Computed values

## F₁₄Sr₄Zn₃ in P6̄2m, no. 189
r²SCAN results
volumetric mass density: 4.79 g/cc

## SrLaAgTeSe2 in Cmcm
r2SCAN+rVV10 results
remark: elastically unstable
volumetric mass density: 5.75 g/cc